Simulation summary

With PBEsol, we obtain for hexagonal AlGaIn2O6 (P-6m2) an enthalpy of formation of -2.06 eV atom⁻¹.
Calculations on cubic HfS8Zr3 (P-43m) with SevenNet-l3i5 (machine-learned potential) yield an enthalpy of formation of -1.32 eV atom⁻¹.
With r2SCAN, we obtain for ZrTiSi4 (C2/m) an enthalpy of formation of -0.57 eV atom⁻¹.
With PBE, we obtain for trigonal C7GeSi7Sn (P3m1) (remark: doubtful: it includes the strain energy of another functional's geometry) an enthalpy of formation of 0.12 eV atom⁻¹.